{"compound": "tetragonal HfTi₂In", "space_group": "P4/mmm", "method": "PET-MAD-S 1.6 (machine-learned potential)", "shear modulus (Hill average) [GPa]": 45.72, "Young's modulus (Hill average) [GPa]": 118.7, "elastic constant C11 [GPa]": 138.3, "elastic constant C12 [GPa]": 89.53, "elastic constant C13 [GPa]": 75.81, "elastic constant C33 [GPa]": 127.0}
{"compound": "rhombohedral SrSnTe₂", "space_group": "R3̄m", "method": "PET-OMat-S (machine-learned potential)", "shear modulus (Hill average) [GPa]": 21.17, "Young's modulus (Hill average) [GPa]": 52.91, "elastic constant C11 [GPa]": 59.83, "elastic constant C12 [GPa]": 16.97, "elastic constant C13 [GPa]": 26.66, "elastic constant C33 [GPa]": 57.32}
{"compound": "trigonal CsGeSbCl₆", "space_group": "P312", "method": "PET-OMAD-S (machine-learned potential)", "shear modulus (Hill average) [GPa]": 3.99, "Young's modulus (Hill average) [GPa]": 10.86, "elastic constant C11 [GPa]": 23.33, "elastic constant C12 [GPa]": 15.28, "elastic constant C13 [GPa]": 9.59, "elastic constant C33 [GPa]": 12.15}
{"compound": "La2YSnN", "space_group": "P4/mmm", "method": "PET-OMAD-S (machine-learned potential)", "shear modulus (Hill average) [GPa]": 25.03, "Young's modulus (Hill average) [GPa]": 67.35, "elastic constant C11 [GPa]": 127.7, "elastic constant C12 [GPa]": 23.19, "elastic constant C13 [GPa]": 56.93, "elastic constant C33 [GPa]": 132.4}